Computed values

Within LDA, Ag2BC2 (I4/mmm, No. 139) (fixed Sc2BC2 cell) is found to have a calculated E_gap of 0.00 eV.